First-principles data

pristine W(110), Zr atom (bonded to 4 Cl, and to 4 W of the surface) of intact adsorbed ZrCl4, coverage 0.88 × 10¹⁴ cm⁻² | r2SCAN on r2SCAN+rVV10 geometries (remark: partly dissociated, with a bond stretched by over 18%) | Bader atomic charge q(Zr) in the electronic ground state 1.63 e | QTAIM charge of Zr in the presence of the core hole, including the hole's charge 1.20 e | screening electrons gained by the adsorbate with the core hole (Bader count, which overstates charge transfer) 1.31
clean monoclinic ZrO$_{2}$($\bar{1}$11) surface, surface Zr atom (bonded to 6 O, and to Cl of the adsorbate; 1.4 Å below the adsorbate-free surface's top heavy atom) beside intact adsorbed SiH2Cl2, coverage 0.75 × 10¹⁴ cm⁻² | r2SCAN on r2SCAN+rVV10 geometries (remark: at best metastable, as a reacted form is lower) | Bader atomic charge q(Zr) in the electronic ground state 2.63 e | QTAIM charge of Zr in the presence of the core hole, including the hole's charge 2.66 e
TaN in P-62m, Zr on Ta's site, the lowest of the inequivalent sites | DFT (r2SCAN) | Zr Bader charge 1.97 e | magnetic moment on the Zr atom 0 μB | trace of the relaxation volume tensor 3.0 Å^3 | closest Zr-N contact 2.22 Å